{"compound": "LiMg₇", "space_group": "Im3̄m", "method": "MEAM (force field)", "shear modulus (Hill average) [GPa]": 17.70, "Young's modulus (Hill average) [GPa]": 45.23, "elastic constant C11 [GPa]": 43.79, "elastic constant C12 [GPa]": 29.01, "elastic constant C44 [GPa]": 31.34, "highest zone-centre vibration of the computed cell [cm⁻¹]": 272.1}
{"compound": "AgPt3Au2", "space_group": "C2", "method": "EAM (force field)", "shear modulus (Hill average) [GPa]": 43.89, "Young's modulus (Hill average) [GPa]": 123.4, "highest zone-centre vibration of the computed cell [cm⁻¹]": 173.7, "energy of mixing from Ag2Au and Pt2Au in the C2/c structure [meV/atom]": 62.55, "Poisson's ratio (Hill average)": 0.406, "longitudinal speed of sound in a polycrystal [km/s]": 3.788}
{"compound": "ZnGeN₂", "space_group": "R3m", "method": "SevenNet-0 (machine-learned potential)", "shear modulus (Hill average) [GPa]": 66.13, "Young's modulus (Hill average) [GPa]": 173.8, "elastic constant C11 [GPa]": 259.5, "elastic constant C12 [GPa]": 116.2, "elastic constant C13 [GPa]": 88.61, "elastic constant C33 [GPa]": 296.3}
{"compound": "Hf₂ZrC₂N", "space_group": "C2/m", "method": "PET-OMat-S (machine-learned potential)", "shear modulus (Hill average) [GPa]": 171.3, "Young's modulus (Hill average) [GPa]": 414.4, "highest zone-centre vibration of the computed cell [cm⁻¹]": 660.6, "energy of mixing from Hf2ZrN3 and Hf2ZrC3 in the C2/m structure [meV/atom]": -63.90, "Poisson's ratio (Hill average)": 0.209, "longitudinal speed of sound in a polycrystal [km/s]": 6.559}
{"compound": "W₅Re₂", "space_group": "C2/m", "method": "PET-OMat-S (machine-learned potential)", "shear modulus (Hill average) [GPa]": 134.1, "Young's modulus (Hill average) [GPa]": 350.6}
{"compound": "CdZn₅S₃Se₃", "space_group": "P3m1", "method": "MACE-MPA-0+D3(BJ) (machine-learned potential)", "shear modulus (Hill average) [GPa]": 24.64, "Young's modulus (Hill average) [GPa]": 65.78, "elastic constant C11 [GPa]": 99.41, "elastic constant C12 [GPa]": 52.33, "elastic constant C13 [GPa]": 42.28, "elastic constant C33 [GPa]": 127.0}
{"compound": "Th₂Zn", "space_group": "I4/mcm", "method": "PET-MAD-S 1.6 (machine-learned potential)", "shear modulus (Hill average) [GPa]": 26.35, "Young's modulus (Hill average) [GPa]": 69.74, "elastic constant C11 [GPa]": 100.3, "elastic constant C12 [GPa]": 59.76, "elastic constant C13 [GPa]": 46.42, "elastic constant C33 [GPa]": 89.99}
{"compound": "Pb₆S₅Se", "space_group": "C2/m", "method": "PET-OMat-S (machine-learned potential)", "shear modulus (Hill average) [GPa]": 25.34, "Young's modulus (Hill average) [GPa]": 64.81, "Poisson's ratio (Hill average)": 0.279, "longitudinal speed of sound in a polycrystal [km/s]": 3.332, "transverse speed of sound in a polycrystal [km/s]": 1.845, "elastic Debye temperature [K]": 202.6}